DFT results

Task: estimate the DFT-PBEsol result for SnGe2O6 (C222) (remark: doubtful).
Answer: average distance from each atom to its closest neighbor 1.759 Å and mean distance between the germanium site and the 4 closest atoms 1.737 Å

Q: What does DFT-PBE give for ScGaAl2N4 (P4mm) (-3% uniaxial strain along [100], other dimensions held)?
A: The average distance from each atom to its closest neighbor is 2.019 Å, the shortest center-to-vertex distance in the Ga coordination polyhedron is 2.051 Å and the longest center-to-vertex distance in the Ga coordination polyhedron is 2.300 Å.